Crystal	Space group	Functional	Result
Si3CGe2	#44	GGA-PBEsol	density of electronic states g(E) within roughly 0.2 eV on either side of the Fermi level 0.086 states/eV per atom
K2CuP	#63	GGA-PBEsol	density ρ 2.821 g cm⁻³; mean distance to the closest neighbouring atom 2.762 Å; unit-cell parameter a 9.783 Å; unit-cell parameter b 7.351 Å; c lattice constant 5.656 Å; average distance from the K site to its 13 nearest neighbors 3.484 Å
Pb2ZrTiO6	#160	r2SCAN meta-GGA	relative total energy (P4/mmm phase taken as zero) -39.78 meV/atom
ordered Zn0.8Hg0.2S	#119	PBE0	calculated min. direct gap 2.916 eV